{"formula": "Cu2HgSiSeS2Te", "sg": "Cm, #8", "xc": "r²SCAN", "mean atomic volume [Å3/atom]": 22}
{"formula": "CdZnSnSe4", "sg": "I-4, #82", "xc": "mBEEF", "mean atomic volume [Å3/atom]": 28}